Simulation summary

Calculations on Fe incorporated on the Zn sublattice (Fe(Zn)) in chalcopyrite ZnSnAs2 (space group I-42d, No. 122) (1 in every 8 substituted) with PBEsol (remark: doubtful: the moment doesn't fit the electron count, so bands are partly filled on this k-mesh) yield a net spin magnetization integrated over the cell of 2.667 Bohr magnetons and a maximum local spin moment of 2.129 Bohr magnetons.
Calculations on the (100) facet of Na3AuO2 (space group P42/mnm, No. 136) (14.5 Å thick) with r²SCAN+D3(BJ)-ATM yield an electron affinity (EA) of 1.9 eV.
With PET-OMat-S (machine-learned potential), we obtain for a neutral Cr interstitial in CuCrS2 (space group R3m) (28-atom cell, from the pure elements) a ΔE_f of 1.5 eV.
Calculations on a neutral Sb vacancy in Mg3Pd4Sb (space group R-3m) (32-atom cell) with HSE03 yield a density of electronic states g(E) within roughly 0.4 eV on either side of the Fermi level of 0.313 states/eV per atom.
With r²SCAN, we obtain for Cd substituting for In (site 1 of 2) in CsInBr3 (space group R-3) (1 in 6) an a-axis lattice constant of 8.022 Å, a c lattice constant of 19.84 Å, an average bond length at the dopant site (6 nearest neighbors) of 2.786 Å and a per-atom volume change ΔV/V_0 of -3.563 %.
With r²SCAN, we obtain for the (001) facet of Sc2Ti2Sn2N (space group I4/mmm, No. 139) (22.1 Å thick) a density of electronic states g(E) within roughly 0.2 eV on either side of the Fermi level of 0.715 states/eV per atom.
Calculations on a neutral Br vacancy defect (Vac(Br)) (site 1 of 2) in Cs2ReFBr5 (space group I4mm, No. 107) (36-atom host supercell) with HSE06 (remark: not the ground state) yield a calculated HOMO-LUMO gap of 1.514 eV, a net spin magnetization integrated over the cell of 13 Bohr magnetons and a maximum local spin moment of 3.378 Bohr magnetons.
With HSE06, we obtain for B2CV6 (space group R-3, No. 148) a calculated VBM–CBM gap of 0.0 eV.
With GW (G0W0@HSE06), we obtain for Ta incorporated on the Nb sublattice (Ta(Nb)) in Mg3Nb6O11 (space group P-3m1, No. 164) (1 in every 12 substituted) a calculated max. energy gap near E_F of 1.444 eV and a calculated HOMO-LUMO gap of 1.444 eV.
Calculations on the (100) surface of LaRhPdGa2 (space group P4/nmm) (8.7 Å film) with LDA yield a WF of 4.1 eV.
Calculations on Zn incorporated on the Li sublattice (Zn(Li)) in KLi2AcBi2 (space group P-3m1, No. 164) (1 in every 8 substituted) with r²SCAN+D3(BJ)+SOC yield a substitutional energy of 1.3 eV.
With r²SCAN, we obtain for MgZn4S4Se (space group Imm2, No. 44) an a-axis lattice constant of 3.886 Å, a lattice parameter b of 3.886 Å and a c lattice constant of 27.52 Å.